Computed values

formula, symmetry, system, functional, result
cubic indium phosphide, F-43m, "struck P lattice atom, struck atom bonded to 4 In, 144 atoms per cell, 0 K, momentum transfer along [-0.2 -1 -0.57], 29° off the direction to a bonded atom, In lying 2.2 Å downrange at a lateral offset of 1.2 Å", r2SCAN molecular dynamics, greatest distance of the primary recoil atom from its original site for an initial kinetic energy of 6.91 eV 1.80 Å; greatest distance of the primary recoil atom from its original site for an initial kinetic energy of 8.29 eV 1.95 Å; greatest distance of the primary recoil atom from its original site for an initial kinetic energy of 9.95 eV 2.52 Å; greatest distance of the primary recoil atom from its original site for an initial kinetic energy of 11.9 eV 2.96 Å; greatest distance of the primary recoil atom from its original site for an initial kinetic energy of 13.1 eV 3.37 Å; greatest distance of the primary recoil atom from its original site for an initial kinetic energy of 14.3 eV 4.20 Å
InGaAs2, -, "recoiling As atom, CuAu-ordered zinc blende structure, bonded to 2 Ga and 2 In, 144-atom cell at 0 K, kicked about 3° off [111], 70° from pointing at a bonded neighbour, on a line that passes 2.2 Å from the As atom 3.3 Å ahead", r2SCAN molecular dynamics, greatest distance of the primary recoil atom from its original site for an initial kinetic energy of 6.91 eV 2.34 Å; greatest distance of the primary recoil atom from its original site for an initial kinetic energy of 8.29 eV 2.63 Å; greatest distance of the primary recoil atom from its original site for an initial kinetic energy of 9.09 eV 2.84 Å; greatest distance of the primary recoil atom from its original site for an initial kinetic energy of 9.95 eV 3.49 Å
SiGe, F-43m, "recoiling Si atom, bonded to 4 Ge, 144-atom cell at 0 K, kicked along [-1 0.15 0.55], 46° from pointing at a bonded neighbour, on a line that passes 1.1 Å from the Ge atom 4.5 Å ahead", r2SCAN molecular dynamics, greatest distance of the primary recoil atom from its original site for an initial kinetic energy of 6.91 eV 2.20 Å; greatest distance of the primary recoil atom from its original site for an initial kinetic energy of 8.29 eV 2.56 Å; greatest distance of the primary recoil atom from its original site for an initial kinetic energy of 9.95 eV 2.92 Å; greatest distance of the primary recoil atom from its original site for an initial kinetic energy of 11.9 eV 3.20 Å; greatest distance of the primary recoil atom from its original site for an initial kinetic energy of 14.3 eV 3.38 Å; greatest distance of the primary recoil atom from its original site for an initial kinetic energy of 17.2 eV 3.48 Å